Simulation summary

[DFT-r2SCAN] Ti2TaPd3Si3 (space group Amm2): density of states N(E) averaged over approximately E_F ± 0.4 eV = 0.516 states/eV per atom